First-principles data

Formula; Symmetry; Case; Method; Remark; Surface energy [J/m²]
CsSmMnSe3; Cmcm; (041) surface; r2SCAN+rVV10; -; 0.50
ScMn2Pd9(001) surface; P4/mmm, #123; -; r2SCAN; -; 1.63
ferroelectric orthorhombic hafnia(111) surface; -; -; r2SCAN+rVV10; -; 1.70
TiCuSiAs(001) surface; P4/nmm, #129; -; PBEsol; -; 1.40
olivine-type LiScGeO4(010) surface; -; -; r2SCAN+U; -; 1.06
Zr2Ge(211) surface; I4/mcm, #140; -; PBEsol; -; 2.03
W2AlB2(041) surface; Cmmm, #65; -; r2SCAN; -; 2.44
Sr3Pd3Sn(021) surface; Cmcm, #63; -; r2SCAN+rVV10; -; 0.79
CuHgInTe3(33-1) surface; Cc, #9; -; r2SCAN+rVV10; -; 0.42
Sc4ZnAl3(11-20) surface; R-3m, #166; -; r2SCAN; -; 1.43
Li3Sn4Se8(11-26) surface; R-3m, #166; -; r2SCAN+rVV10; perhaps lowered by a distortion; 0.45
DyTiSbO6(11-22) surface; P312, #149; -; r2SCAN; -; 1.16
SrAs2O6; P-31m; (11-22) surface; r2SCAN; -; 0.79
Mg3Au2Zn(0001) surface; P-3m1, #164; -; r2SCAN; perhaps lowered by a distortion; 0.88
CrB-type CaSi; Cmcm; (010) surface; r2SCAN; -; 0.55
TcCo2In4; P4/mmm; (102) surface; r2SCAN; -; 1.22
Y2Ni2In; P4/mbm; (211) surface, no spin; r2SCAN; -; 1.25
LaCuOTe; P4/nmm; (103) surface; r2SCAN+rVV10; -; 0.85
Au2HgIn2Sn(001) surface; P-4m2, #115; -; r2SCAN; -; 0.63
ZrCoGe(101) surface; Pnma, #62; -; r2SCAN; -; 1.71
Ni8Si(110) surface; I4/mmm, #139; -; r2SCAN; -; 2.43
Mg2WPt9; P4/mmm; (001) surface; r2SCAN; -; 2.06
CuZn2AlSe4; I-42m; (001) surface; r2SCAN; -; 0.57
Na13Cd2(032) surface; P-1, #2; -; r2SCAN+rVV10; -; 0.29